Calculated properties

1. NiZnInBi in P3m1, +0.5% biaxial strain in the (0001) plane: DFT (PBEsol) V/N 20.0 Å3/atom